Simulation summary

PBEsol ΔSCF on r2SCAN+rVV10 geometries run on amorphous SiO2 with 4.1 OH groups/nm², C atom (in C4H12NSi; bonded to 3 H and C; one of 2 alike) of the adsorbed product of the step O-H* + SiH2(NEt2)2 → O-SiH2(NEt2)* + HNEt2, θ = 0.69 nm⁻² (remark: its lab check passed, but had no case like this; one small patch, and a learned potential made the glass; the surface is metastable, as it has a lower form; the product may have lower forms) finished: EB(C 1s) (adsorbate-free surface E_vac = 0, calibrated to one experimental line) = 290.13 eV